Calculations on ε-Ti$_2$N with r2SCAN meta-GGA yield a min ω$_{opt}$(Γ) of 81 cm⁻¹ and a frequency of the highest optical mode at q = 0 neglecting LO–TO splitting of 643 cm⁻¹.
With r2SCAN meta-GGA, we obtain for Be$_{15}$FeO$_{16}$ (space group Cm) a min ω$_{opt}$(Γ) of 138 cm⁻¹.
With r2SCAN+rVV10, we obtain for Ba$_2$BiInS$_5$ (space group Cmc2$_1$) a min ω$_{opt}$(Γ) of 37 cm⁻¹ and a maximum zone-center phonon frequency with LO-TO splitting of 347 cm⁻¹.
With r2SCAN+D4, we obtain for SbB$_{15}$Se$_{16}$ (space group Cm) a min ω$_{opt}$(Γ) of 46 cm⁻¹ and a maximum zone-center phonon frequency with LO-TO splitting of 1025 cm⁻¹.
Calculations on Ca$_2$Fe$_7$O$_{11}$ (space group C2/m) with r2SCAN meta-GGA yield a min ω$_{opt}$(Γ) of 75 cm⁻¹.
Calculations on NdVO$_3$ (space group Pnma) with r2SCAN meta-GGA yield a min ω$_{opt}$(Γ) of 91 cm⁻¹.
Calculations on MnZr(BO$_3$)$_2$ (space group R$\bar{3}$) with r2SCAN+U yield a min ω$_{opt}$(Γ) of 163 cm⁻¹.
Calculations on Y3U2O10 (space group C2/m) with r2SCAN meta-GGA yield a min ω$_{opt}$(Γ) of 106 cm⁻¹.